First-principles data

r2SCAN+rVV10 gives the band of the bend of OH bonded to Ga and In (the 3rd highest in wavenumber of 3 such; 2 modes per cell) on a-InGaZnO₄ surface at a coverage of 6.9 OH/nm² (cell area 1.2 nm²) (remark: not checked against measurements; one small patch, and a learned potential made the glass) a per-cell infrared absorption intensity for light polarized normal to the surface of 8.4 km/mol.
hybrid DFT (HSE06) predicts that a near-interfacial V_Si center in a HfO₂-on-Si(001) stack (interface 1: upper (001) face of Si next to HfO₂, distance into Si: 1.7 Å, site coordination: 4 Si) (remark: one site in one model; one charge is only metastable; includes a wider rearrangement of the stack; not converged with the cell's size; this method missed its lab check) has a (+1/0) charge transition level above the Si VBM of 1.32 eV, a trap level depth Ec − Et for the +1/0 transition, relative to Ec of silicon of -0.20 eV, an E(+1/0) − EV, with EV of amorphous HfO₂ of 3.51 eV and an energy from the +1/0 transition level up to the amorphous HfO₂ CBM of 2.04 eV.
scalar-relativistic ωB97M-V gives an isolated pair of neutral Fe and Pd atoms (lowest electronic state found, relative to the separate atoms) (remark: not checked against measurements) an interatomic potential at 1.3 Å of 29.15 eV, an interatomic potential at 1.4 Å of 18.37 eV, an interatomic potential at 1.5 Å of 11.07 eV, an interatomic potential at 1.6 Å of 6.174 eV, an interatomic potential at 1.8 Å of 1.066 eV and an interatomic potential at 2 Å of -0.848 eV.
transition-state theory on rev-vdW-DF2//r2SCAN+rVV10 gives the reaction [C4H9S]* + SiH3(NiPr2) → NiPr2* + [C4H9S]SiH3 (SiH3(NiPr2) = (diisopropylamino)silane) at a full inhibitor layer of butanethiol (bound by BuSH → C4H9S* + ½ H2; 5.9 per nm²), less one molecule per cell, on clean Mo(110) (surface cell area 1.54 nm², p = 10 Pa) (remark: not checked against measurements; from a constrained structure, not a true saddle; with estimated vibrations) a log10 of the rate constant from the adsorbed state in s⁻¹ at 250 °C of -27.2.
ωB97M-V/SMD//B3LYP-D4 gives the aqueous cleavage of the Hf-O bond of Hf(OH)3-OY(OH)2(H2O) (a cluster model of doped or mixed HfO2) by OH⁻ (1 M etchant, +3 explicit H2O, hydrolytic cleavage) (remark: this method missed its lab check; includes the metal's uptake of water; the metal may hold too few waters; forms with a further bridge, which can be much lower, were left out) a complexation free energy at 25 °C (reactant complex minus separated reactants) of -126.8 kJ/mol, a ΔG‡ (Hf–O cleavage, 25 °C, vs. separated reactants) of -63.3 kJ/mol and a relative free energy of the product complex (PC) at 25 °C, with the sum of the isolated reactants set to zero of -71.2 kJ/mol.
PBE0-D3(BJ)//ωB97X-D3(BJ) gives the reactant complex of the gas-phase addition MoO2Br2 + NH3 → MoO(NH2)(OH)Br2 (singlet) (remark: not checked against measurements) a relative enthalpy at 298 K (vs. separated reactants) of -65.4 kJ/mol.
RPBE//rev-vdW-DF2 predicts that the reaction AlH3(N(CH3)3)* → AlH2(N(CH3)3)* + H* on Al-terminated θ-CuAl2(001) precovered with 15.7 Al per nm² (surface cell area 1.46 nm²) has an activation barrier relative to the adsorbed reactant of 0.27 eV, a transition-state energy referenced to the vapor-phase reactant of -0.13 eV and a ΔETS relative to the clean surface (gas-phase reference for both) of 0.26 eV.
ωB97M-V/C-PCM//B3LYP-D4 gives Si–O bond scission by water in the aqueous phase for silicon oxynitride modeled as the Si(NH₂)₃-OSiH₃ cluster (neat H₂O, associative path, 3 added explicit H₂O) (remark: this method missed its lab check; the change with temperature is unreliable; probably overstates the barrier, as another protonated group would leave first) a log10 of the per-bond transition state theory rate in s⁻¹ at 80 °C in pure H2O of -0.4 and a log10 of the per-bond transition state theory rate in s⁻¹ at 160 °C in pure H2O of 0.5.
scalar-relativistic MP2 predicts that an isolated pair of neutral Kr and Ba atoms (lowest electronic state found, spin-unrestricted) (remark: unlike r2SCAN's) has a number of excess majority-spin electrons at a distance of 1.3 Å of 2, a number of excess majority-spin electrons at a distance of 1.5 Å of 0.00 and a number of excess majority-spin electrons at a distance of 1.6 Å of 0.00.
HSE06 (partly with r2SCAN force constants) + T-matrix and Boltzmann transport predicts that H at an interstitial site (Hᵢ) in zinc blende AlAs (q = +1, no scattering by free electrons or holes) (remark: the same calculation in r2SCAN missed its lab check on dopants that give free carriers; the defect's scattering is probably a little low; rough, as an atom is too loosely held to be harmonic) has a lattice thermal conductivity at 300 K for a defect concentration of 1 × 10¹⁷ cm⁻³ of 99.5 W/m·K, a lattice thermal conductivity at 300 K for a defect concentration of 1 × 10¹⁸ cm⁻³ of 95.1 W/m·K, a κL at 300 K with 1 × 10¹⁹ defects/cm³ of 73.6 W/m·K, a κ_latt(300 K) at a defect concentration of 1×10²⁰ cm⁻³ of 33.7 W/m·K and a lattice thermal conductivity at 300 K for a defect concentration of 1 × 10²¹ cm⁻³ of 10.5 W/m·K.
DFT (r2SCAN) predicts that a Si self-interstitial (Siᵢ) in Ru₂Si (space group No. 62) (remark: this method missed its lab check on diffusion in compounds; a lower path may exist) has an Em (∥ a) of 1.03 eV, a diffusion activation energy Q along the a axis, defect formation plus migration, stoichiometric composition at 300 °C of 3.99 eV, an Em (∥ a) from the lowest metastable minimum on the path of 0.44 eV, a migration barrier along b of 0.81 eV, a b-axis diffusion activation energy, E_f + Em, stoichiometric crystal at 300 °C of 3.77 eV and a migration energy Em (∥ c) of 0.93 eV.
LAK on r2SCAN geometries gives an O atom (bonded to 1 In, 2 Ga and 1 Zn; 3.78 Å from the defect) at interstitial H (charge -1; as H on metal; nearest metals In at 1.9 Å, In at 1.9 Å, Zn at 2.7 Å, In at 3.2 Å and In at 3.3 Å) in amorphous In-Ga-Zn oxide (In:Ga:Zn = 3:2:1) (remark: such values missed their lab check; a learned potential made the glass; usually not the lowest form at this charge; the sign means little, as η is near 1) a ¹⁷O C_Q of -2.45 MHz.
RPBE on r2SCAN geometries predicts that an extra W atom in amorphous Ta50Si20N30 (relaxed from the largest voids, mean over sites) (remark: the same calculation in r2SCAN missed its lab check; a learned potential made the glass; the glass settled further at some sites; single hops understate the barrier to diffusion) has a min Em (single hop) of 1.44 eV and a solution energy at the saddle point of the lowest-barrier hop, relative to bulk W of 2.41 eV.
r2SCAN ΔSCF on r2SCAN+rVV10 geometries gives a surface O atom (bonded to H and Ge; level with the surface's top heavy atom; one of 4 alike) of Ge(100)-(2×1), with one OH and one H on each dimer, and every OH on the same side of the row an O 1s CEBE (vs. vacuum, calibrated to one measured line) of 536.06 eV.
rev-vdW-DF2 predicts that Ru(PhEt) adsorbed on Ru(0001) (PhEt: ethylbenzene) has a minimum Ru(ads)-Ru(surf) bond distance of 2.49 Å, a r_max(C–C), adsorbate-internal bonds of 1.52 Å and a longest ruthenium-carbon bond length in the adsorbate of 2.32 Å.
one-shot HSE06 on r2SCAN+rVV10 orbitals and geometries predicts that a freestanding (110)-oriented tetragonal ZrO₂ (P42/nmc) thin film with a thickness of 6 cation layers (Miller indices referred to a 3.6 × 3.6 × 5.2 Å cell, under +1.5% biaxial strain, clean surfaces, symmetry-constrained) (remark: not checked against measurements; keeps its phase only while its symmetry is held) has a surface energy (mean of both faces, relative to the equally strained crystal) of 1.89 J/m² and an energy difference ΔE relative to the undeformed monoclinic (P21/c) bulk crystal of 654.7 meV per cation.
rev-vdW-DF2 gives the reaction SiCl2I2* → SiClI2* + Cl* on Ni-terminated δ-Ni2Si(100) (axes b < a < c) (remark: this method missed its lab check; the saddle is mainly another motion than the bond's breaking) an activation barrier relative to the adsorbed reactant of 0.28 eV and a transition-state energy referenced to the vapor-phase reactant of -1.41 eV.
binary-encounter-Bethe (BEB) theory on Hartree-Fock orbitals with an ωB97M-V threshold predicts that gaseous W(CO)2(N2) (name: dicarbonyl(dinitrogen)tungsten) (remark: not checked against measurements; Hartree-Fock's electronic state may differ from DFT's) has a total electron-impact ionization cross section Q_ion(50 eV) of 13.9 Å², a total electron-impact ionization cross section Q_ion(70 eV) of 14.8 Å², a total electron-impact ionization cross section Q_ion(100 eV) of 14.6 Å², a total electron-impact ionization cross section Q_ion(200 eV) of 12.0 Å², a total electron-impact ionization cross section Q_ion(500 eV) of 7.25 Å² and a total electron-impact ionization cross section Q_ion(1000 eV) of 4.45 Å².
ωB97M(2)//PBE0-D3(BJ) gives the gas-phase reaction GeCl3(NEtMe) → GeCl3 + NEtMe (remark: not checked against measurements) an enthalpy of bond dissociation at 298 K of 312.9 kJ/mol.
PBE0-D3(BJ)//ωB97X-D3(BJ) gives the gas-phase dissociative ionization e⁻ + Ga(GeH3)Cl2 → Ga(GeH3)Cl⁺ (rearranged) + Cl + 2 e⁻ (remark: not checked against measurements) a thermodynamic energy threshold E_thr at 0 K of 10.60 eV.
PBEsol ΔSCF on r2SCAN+rVV10 geometries predicts that a Cl atom (bonded to Al and 2 Ru of the surface) of reacted AlCl3 (split into AlCl2 (on Ru) and Cl (on Al and Ru)) on bare RuAl(110) (coverage 1.00 per nm²) (remark: not checked against measurements; other products may be lower) has a chemical shift of the chlorine 2p3/2 binding energy relative to chlorine bonded to aluminum in AlCl₃ vapour, corrected by adding the work function of the adsorbate-free surface of -2.69 eV.
r2SCAN+rVV10 predicts that a gain peak (mostly the Si-H stretch of SiH bonded to three Si) in the infrared difference spectrum (after less before, reacting groups only, field normal to the surface, 20 cm-1 line width) of the step SbH3(g) → SbH2* + H* (at the two atoms of one dimer (bare Si and bare Si)) on clean (2 × 1) Si(001) surface (cell area 2.4 nm²) (remark: the product may have lower forms) has a ν̃_harm of 2162 cm^-1.
a collision-limit estimate on r2SCAN-D4//PBE0-D3(BJ) predicts that the gas-phase reaction [Mg(NiPr2)2]2 → 2 Mg(NiPr2)2 (remark: not checked against measurements) has a log10 k∞ (s⁻¹), upper bound, 200 °C of 3.8, a log10 k∞ (s⁻¹), upper bound, 300 °C of 6.9 and a log10 k∞ (s⁻¹), upper bound, 400 °C of 9.0.
r2SCAN+rVV10 in VASP gives clean NiAl(110) with adsorbed Ni(CO)₄ (non-dissociative adsorption, θ = 1.08 nm⁻²) (remark: this method missed its lab check; partly dissociated, with a bond stretched by over 18%; at best metastable, as a reacted form is lower in r2SCAN+rVV10) an adsorption energy, defined as E(adsorbate/surface) − E(surface) − E(free adsorbate) of -2.06 eV.